Calculated properties

two H at a single O vacancy site in amorphous Ga Zn oxide with Ga and Zn in the atomic ratio 1:5, Fermi level at the conduction band minimum (CBM), statistics over 7 possible electron trap sites by HISS (remark: a learned potential made the glass; not checked against measurements) -> proportion of sites with a stable charge of 0 86 %, proportion of sites with a stable charge of +2 14 %